First-principles data

SnGa2ZnSr (Imm2, orthorhombic); HSE; calculated E_gap: 0.00 eV
Ag7Au2 (P-31m, trigonal); r²SCAN; unit-cell parameter a: 5.024 Å; cell parameter along the c axis: 7.131 Å; ρ: 12.24 g/cm3; ⟨dNN⟩: 2.893 Å; mean Au–neighbor distance (12 nearest neighbors): 2.909 Å
MgNiZn11 (P-1), neutral Zn vacancy (next to 2 Mg, 1 Ni and 9 Zn), 26-atom cell, from the pure elements; GGA-PBEsol; defect formation energy: 0.48 eV
RhCoZnSn (F-43m), Mn substituting for Co, 12.5% Mn; AM05 (remark: doubtful); density of states N(E) averaged over approximately EF ± 0.4 eV: 0.557 states/eV per atom; near-EF spin polarization: 12.37 %; total spin moment per cell: 0.748 μ_B; maximum site-projected spin moment: 2.836 μ_B
Si15Cl (R-3m, rhombohedral), dopants on nearby sites; DFT-LDA (remark: doubtful: it includes the strain energy of another functional's geometry); binding energy Eb of the defect pair (negative for attraction): -2.124 eV
Al4GaPAs4 (010) surface (Cm, monoclinic), t_film = 8.0 Å; HISS; conduction band minimum below the vacuum level: 3.97 eV
K2NH5 (Cm, monoclinic); GGA-PBEsol (remark: doubtful); harmonic mean of the directional hole effective masses: 3.973 mₑ
Al2Cu4HfSr (P-6m2, hexagonal), neutral Hf antisite on the Cu site (11-fold site), 32-atom supercell, referenced to the pure elements; HSE (remark: doubtful: it includes the strain energy of another functional's geometry); defect formation energy: 2.09 eV
CoCr2Ge (110) surface (F-43m, cubic), t_film = 6.0 Å; r²SCAN (remark: doubtful); surface energy: 1.28 J/m²
Ni7Nb6, slab cut parallel to the (10-11) plane, about 8 Å thick, with zirconium in place of the outermost niobium; GGA-PBEsol; ⟨dNN⟩: 2.503 Å; out-of-plane distance between the outermost atoms: 7.896 Å; nearest-neighbor distance between a substituted site and the rest of the film: 2.675 Å
Fe4Co4Ni5 (I4/m), (100) surface, 4.5 Å film; GGA-PBEsol; total magnetic moment per atom: 1.74 μB/atom
V2Mo2S7Se (P1, triclinic), Br-for-S substitution (site 1 of 7), sublattice concentration 1/14; r²SCAN+D3(BJ); substitution energy: -0.13 eV
LaYSiO5 (Pc), In substituting for Si (site 1 of 2), 1 in 4; r²SCAN+rVV10; total spin moment per cell: 1 μ_B; maximum site-projected spin moment: 0.551 μ_B
Ru2WTa3 (001) surface (Imma, orthorhombic), t_film = 20.1 Å; r²SCAN; work function Φ: 4.77 eV
Sn2Hg2AgCu3Te8 (C2, monoclinic); PET-MAD-S 1.6 (machine-learned potential); shear modulus (VRH average): 16.34 GPa; E_VRH: 43.78 GPa; maximum zone-centre phonon frequency ω_max of the modelled cell: 182.4 cm^-1; alloy formation enthalpy from the I-42m parent compounds Cu2HgSnTe4 and Ag2HgSnTe4: 1.698 meV per atom; Poisson's ratio from the Hill-averaged bulk and shear moduli: 0.340; longitudinal sound velocity vl (polycrystalline): 3.222 km s⁻¹
Al6NP4As (Pm, monoclinic); DD-RSH-CAM; calculated largest gap near EF: 1.027 eV; calculated energy of the lowest unoccupied state relative to the highest occupied state: 1.027 eV
Pt2Ti2SSe7 (P3m1, trigonal), Te-for-Se substitution (site 6 of 7), sublattice concentration 1/21; r²SCAN+D3(BJ); unit-cell parameter a: 3.629 Å; cell parameter along the c axis: 22.89 Å; average of the 3 shortest interatomic distances from the doping site: 2.778 Å; relative change in volume per atom: 1.284 %
ordered In0.5Ga0.5Se (Pmm2, orthorhombic), free-standing 2D crystal, 2 ML; HISS; VBM depth below vacuum: 6.36 eV
Hf2VRh5 (Pbam); r²SCAN; unit-cell parameter a: 5.500 Å; b-axis length: 10.71 Å; cell parameter along the c axis: 4.134 Å
Pt10Mo5Ta (Immm, orthorhombic); r²SCAN+rVV10+SOC; density of states N(E) averaged over approximately EF ± 0.4 eV: 0.996 states/eV per atom
Al7As4Sb3 (Imm2), neutral Al-on-Sb antisite (site 2 of 2), 28-atom cell, from the pure elements; MACE-MPA-0 (machine-learned potential); defect formation energy: 1.65 eV
Pt5Rh, slab cut parallel to the (100) plane, thickness ≈ 10 Å; optB88-vdW; density of states N(E) averaged over approximately EF ± 0.2 eV: 1.825 states/eV per atom
Ta2NbCo9 (R-3m), (0001) surface, 12.3 Å film; HSEsol (remark: doubtful: it includes the strain energy of another functional's geometry); surface energy: 0.93 J/m²
VBaAsO6 (P312, trigonal); WC; average electron effective mass: 1.01 mₑ